DFT-r2SCAN run on cubic RuAl intermetallic (#221), magnesium on an aluminum site at an antiphase domain boundary lying on (112), with a shift of 1/2[11-1], after sliding sideways from the ideal structure finished: Bader charge of Mg (on the site nearest the fault plane) = 1.59 e, distance from Mg to its nearest atom (on the site nearest the fault plane) = 2.583 Å, Bader charge of Mg (far from the fault) = 1.60 e, distance from Mg to its nearest atom (far from the fault) = 2.629 Å, relaxation volume (far from the fault) = 3.0 Å³
r²SCAN+rVV10 run on single Mg adatom on a free-standing pristine 1H-MoSe2 monolayer, where it lands finished: Bader charge of Mg = 0.72 e, Hirshfeld moment of Mg = 0.00 μB, net spin moment = 0 μB, shortest Mg-Se distance = 2.88 Å